Crystal & Case & Functional & Remark & Result \\
\hline
MgO & gold interstitial (Au$_\text{i}$) & HSE06 & a further charge may be stable; a lower state may be missing; this method missed its lab check & most positive stable charge state 3 e; lowest stable charge state q -1 e \\
gas-phase reaction TiCl4(thf) → TiCl4 + THF & thf: tetrahydrofuran & a collision-limit estimate on ωB97M(2)//PBE0-D3(BJ) & not checked against measurements & log₁₀ of the upper-bound high-pressure-limit rate coefficient in s⁻¹ at 200 °C 11.8; log₁₀ of the upper-bound high-pressure-limit rate coefficient in s⁻¹ at 300 °C 12.9 \\